DFT results

formula	symmetry	theory	result
NaCeP2O7	Pnma	r²SCAN+U	electron band mass 27.00 m0
Ba3Cu2Au4	#12	r²SCAN	bulk modulus B0 50 GPa
CePtH5	#44	r²SCAN	nearest-neighbour bond length d(Pt–H) 1.64 Å; nearest-neighbour bond length d(Ce–H) 2.37 Å
Ba2PtAu	#11	r²SCAN	bulk modulus B0 40 GPa